Simulation summary

When a substitutional sulfur dopant next to a substitutional sulfur dopant in diamond-cubic germanium (charge state +2, D3d symmetry, experimental lattice parameters) is calculated with HSE, the average S–Ge bond length (3 bonds) for the second of the defect's two S atoms (64-site supercell, single k-point) is 2.380 angstrom and the ⟨d(S–Ge)⟩ over 3 Ge neighbors of one of the two S in the defect (64-site cell, single k-point) is 2.380 angstrom.